First-principles data

LDA gives neutral antisite gallium on the yttrium sublattice in Ag1 Cu4 Ga3 Y2 [P-4m2] (30-atom supercell, referenced to the pure elements) (remark: doubtful: it includes the strain energy of another functional's geometry) a formation energy of 3.19 eV.

HSE06 predicts that the (100) surface of Al3B2As5 [Imm2] (5.6 Å film) has an electron affinity of 5.11 eV.

r2SCAN gives Hf1 Ni1 Si2 Ti1 [Pmc21] a bulk modulus of 170 GPa.

PBEsol predicts that Co1 Cu2 Ni1(11-20) surface [P-6m2] (7.4 Å thick) has a magnetic moment of 0.50 μB/atom.

SCAN predicts that Ag2 Bi1 F8 Sb1 [I4/mmm] (remark: doubtful: it includes the strain energy of another functional's geometry) has a formation energy of -1.94 eV/atom.

PBEsol predicts that the (11-20) surface of PtAuBi2 [R-3m] (4.0 Å film) has a surface energy of 0.72 J/m2.

r2SCAN predicts that V5RhPt4 [P4/mmm] has a volume of 13.9 Å³/atom.

HSE06 predicts that a neutral Ru-on-Te antisite in RuSeTe [P213] (24-atom cell) has a computed widest gap near the Fermi level of 1.173 eV, a computed gap between filled and empty levels of 1.173 eV, a net spin moment of the cell of 2 μB and a largest spin moment on one atom of 1.488 μB.

OFR2 gives a neutral hydrogen interstitial defect in Ir7 Ta1 [Fm-3m] (Ir-rich case, periodic cell with 32 atoms) (remark: doubtful: it includes the strain energy of another functional's geometry) a formation energy of 0.79 eV.

PBEsol predicts that Ti3In [P4/mmm] has a computed band gap of 0.00 eV.

HSE06 gives the neutral calcium vacancy in Ca2 Rh3 Ru1 Si4 [P-4m2] (calculated in a cell of 30 atoms) a density of states within about 0.4 eV of the Fermi level of 0.320 states/eV per atom.

r2SCAN predicts that germanium on the tin site in Ag1 Pd1 Sn4 [P4/mmm] (1 of 16 replaced) has a lattice constant a of 4.631 Å, a lattice constant c of 6.655 Å, a mean distance from the doped site to its 10 nearest neighbours of 3.077 Å and a change in volume per atom of -1.208 %.

HSE06 gives the neutral nitrogen vacancy in ordered Ta0.5Nb0.5N [P-62m] (calculated in a cell of 36 atoms) a density of states within about 0.4 eV of the Fermi level of 0.188 states/eV per atom.

HISS gives the (100) surface of CaNi2Ga2 [P4/nmm] (4.1 Å film) (remark: doubtful) a work function of 2.70 eV.

SOGGA gives the (010) surface of CaYO4 [Cm] (3.7 Å film) (remark: doubtful: it includes the strain energy of another functional's geometry) a surface energy of 0.97 J/m2.

HISS predicts that a neutral Al vacancy (site 1 of 2) in ZnAl4GeN6 [Cm] (36-atom cell) has a computed widest gap near the Fermi level of 1.843 eV, a computed gap between filled and empty levels of 1.082 eV, a net spin moment of the cell of 3 μB and a largest spin moment on one atom of 0.665 μB.

HSEsol gives a (100) film of MgZrSb (about 11 Å thick (on the ordered crystal's own axes)) a density of states within about 0.2 eV of the Fermi level of 0.326 states/eV per atom.

PBEsol predicts that Ag3 Cu3 O2 [P1] has a computed band gap of 0.00 eV.

HSE03 gives A15 Nb3Pt a density of states within about 0.4 eV of the Fermi level of 0.951 states/eV per atom.

r2SCAN predicts that a neutral P vacancy in HfRh6SiP3 [P-6] (33-atom cell, from the pure elements) has a formation energy of 3.13 eV.

r2SCAN predicts that a two-dimensional (2D) nanosheet of Mn1 O8 Pt3 has an ionization potential of 7.47 eV.

Hartree-Fock gives a neutral Sn vacancy in Cs2SnHgBr6 [Fm-3m] (40-atom cell) a largest spin moment on one atom of 0.260 μB.

PBEsol gives Br1 Mg1 Sb1 Te2 [C2/m] a volume of 30.6 Å³/atom.

HISS gives BaLaFeO4 [I4mm] a magnetic moment of 0.71 μB/atom.

r2SCAN gives the (100) surface of Ca2PdH4 [I4/mmm] (3.5 Å film) an electron affinity of 2.91 eV.

HSE06 predicts that Ba3 Cl2 Si1(100) surface [Immm] (9.4 Å thick) has a computed smallest direct gap of 0.297 eV.

r2SCAN gives Cd substituting for Au in Au2Cu [I4/mmm] (1 in 18) (remark: doubtful) a substitution energy of -0.26 eV.

HISS gives a neutral O vacancy (next to 3 Pd) in a sheet of Pd2GeO6 (27-atom cell) (remark: doubtful) an electron affinity of 7.15 eV.

HSE06 predicts that manganese on the phosphorus site in Ag1 Cu2 P1 S4 [Pmn21] (1 of 4 replaced) has a substitution energy of 1.08 eV.

r2SCAN predicts that selenium on the arsenic site (next to 3 Al and 1 Ga) in Al5 As3 Ga1 Sb3 [P3m1] (1 of 12 replaced) (remark: doubtful) has a substitution energy of 0.37 eV.

LDA predicts that boron on the zinc site (site 2 of 2) in ordered Cd0.25Hg0.25Zn0.5Te [R3m] (1 of 8 replaced) has a computed gap between filled and empty levels of 0.000 eV.

r2SCAN gives Ba3 Ir1 O7(100) surface [P4/mbm] (7.8 Å thick) (remark: doubtful) a magnetic moment of 0.09 μB/atom.